Calculated properties

- monoclinic Ga$_3$Al$_3$N$_5$As (space group Cm), ε$_{biax}$ = -2% in the (010) plane: DFT-PBE a 12.08 angstrom, cell parameter along the b axis 3.350 angstrom, cell length c 7.719 angstrom, density ρ 4.806 g/cm3, mean nearest-neighbor separation 1.970 angstrom, minimum first-shell distance around Ga 1.954 angstrom
- monoclinic lanthanum iron aluminum oxide La$_2$FeAlO$_6$ (space group C2/m): DFT-PBE a 9.542 angstrom, cell parameter along the b axis 5.497 angstrom, cell length c 5.549 angstrom, density ρ 6.388 g/cm3, mean nearest-neighbor separation 2.032 angstrom, lattice parameter β (conventional cell) 125.4 degrees
- orthorhombic AlB$_5$P$_6$ (space group Amm2): PBE+D3(BJ) a 6.804 angstrom, cell parameter along the b axis 3.282 angstrom, cell length c 17.51 angstrom, density ρ 2.267 g/cm3, mean nearest-neighbor separation 1.884 angstrom, minimum first-shell distance around B 1.788 angstrom
- Ru7Pt3 (space group Amm2), -1.2% uniaxial strain along [001]: DFT-PBEsol a 4.327 angstrom, cell parameter along the b axis 2.727 angstrom, cell length c 23.29 angstrom, density ρ 15.62 g/cm3, mean nearest-neighbor separation 2.652 angstrom, minimum first-shell distance around Pt 2.659 angstrom
- tetragonal gadolinium rhodium antimonide GdRhSb$_2$ (space group P4/nmm): PBE+U a 4.382 angstrom, cell length c 9.801 angstrom
- tetragonal magnesium cadmium oxide Mg$_5$Cd$_2$O$_7$ (space group I4/mmm), ε$_{biax}$ = -1.5% in the (001) plane: DFT-PBE a 3.110 angstrom, cell length c 31.47 angstrom, density ρ 5.001 g/cm3, mean nearest-neighbor separation 2.119 angstrom, minimum first-shell distance around Cd 2.199 angstrom, longest Cd bond length in the first coordination shell 2.391 angstrom
- monoclinic platinum molybdenum selenide PtMoSe$_4$ (space group P2/m): rev-vdW-DF2 a 5.468 angstrom, cell parameter along the b axis 3.541 angstrom, cell length c 6.569 angstrom, density ρ 7.927 g/cm3, mean nearest-neighbor separation 2.543 angstrom, lattice parameter β (conventional cell) 91.28 degrees
- monoclinic ordered CuIn$_{0.5}$Ga$_{0.5}$O$_2$ (space group P2/m): DFT-PBEsol a 5.467 angstrom, cell parameter along the b axis 3.136 angstrom, cell length c 6.024 angstrom, density ρ 6.350 g/cm3, mean nearest-neighbor separation 1.892 angstrom, lattice parameter β (conventional cell) 108.0 degrees